First-principles data

α-Al2O3, C substitutional on O neighboring an Y substitutional on Al, charge +3, spin 1/2, about C1 symmetry, nucleus: Al with 5 O at 1.83 to 1.99 Å and 1 C at 2.19 Å, 2.19 Å from the atom with the most spin by HSE06 hybrid DFT (remark: the isotropic part lacks core polarization) → principal ²⁷Al hyperfine value (smallest in size) 0.95 MHz, principal ²⁷Al hyperfine value (middle in size) 1.23 MHz, principal ²⁷Al hyperfine value (largest in size) 15.9 MHz
AlN, Ca substitutional on Al neighboring a Mg substitutional on Al, charge -1, spin 1/2, about Cs symmetry, nucleus: Al with 4 N at 1.86 to 1.89 Å, 1.86 Å from the atom with the most spin, mean of 2 alike by HSE06 hybrid DFT (remark: the isotropic part lacks core polarization) → principal ²⁷Al hyperfine value (smallest in size) -27.2 MHz, principal ²⁷Al hyperfine value (middle in size) -29.8 MHz, principal ²⁷Al hyperfine value (largest in size) -30.6 MHz